| Crystal | Case | Method | Remark | Shift of the top interface's electron barrier from the stoichiometric interface's [eV] |
|---|---|---|---|---|
| short-circuited Mo(110)/Hf0.5Zr0.5O2(001)/Mo(110) capacitor with a polar Pca2_1 film | 8-cation-layer ordered-alloy film, bcc-Mo electrodes strained to the film lattice, monodomain, sharp interfaces, P relative to cubic fluorite, topmost cation layer fully substituted with Y, 1/2 O vacancies at the top interface per cation in that layer, P pointing toward the top electrode | TASK on r²SCAN+rVV10 geometries | not checked against measurements | -0.66 |